Computed values

At the rev-vdW-DF2 level, BaCuGe3 (space group No. 107) (remark: without LO-TO splitting) shows an ω_max(Γ) of 188 cm^-1.
At the DFT-r2SCAN level, scandium monogermanide (space group No. 63) (remark: without LO-TO splitting) shows an ω_max(Γ) of 264 cm^-1.
According to DFT-r2SCAN, HfTa2O4 (space group No. 141) (remark: without LO-TO splitting) has an ω_max(Γ) of 671 cm^-1.
According to DFT-r2SCAN, VWSi2C4 (space group No. 156) (remark: without LO-TO splitting) has an ω_max(Γ) of 833 cm^-1.
At the DFT-r2SCAN level, Na2PbI4 (space group No. 65) (+1.2% biaxial strain in the (001) plane) (remark: without LO-TO splitting) shows an ω_max(Γ) of 152 cm^-1.
At the DFT-PBEsol level, CsLiO (space group P4/nmm) (remark: without LO-TO splitting) shows an ω_max(Γ) of 551 cm^-1.
At the DFT-PBEsol level, CdHgSSe (space group No. 160) (remark: without LO-TO splitting) shows an ω_max(Γ) of 273 cm^-1.
According to DFT-r2SCAN, BaSrPH (space group No. 186) (remark: without LO-TO splitting) has an ω_max(Γ) of 904 cm^-1.